Q: What does AM05 give for SnSi3C4 (P-43m, cubic) (remark: doubtful: it includes the strain energy of another functional's geometry)?
A: The energy relative to the composition-weighted average of SiC and SnC in their F-43m forms is 88.50 meV/atom.

Task: estimate the hybrid DFT (HSE06) result for sulvanite-type Cu3NbS4 (P-43m, cubic).
Answer: calculated band-gap energy 2.68 eV

Task: estimate the PBE+D3(BJ) result for a two-dimensional crystal of 3R-MoSSe (1-layer-thick film).
Answer: cleavage energy Ecl 0.57 J/m2

Q: What does DFT (PBEsol) give for a (111)-oriented surface of CoAl3 (Pm-3m, cubic) (film thickness 13.0 Å)?
A: The density of states within about 0.2 eV of the Fermi energy is 0.453 states/eV per atom.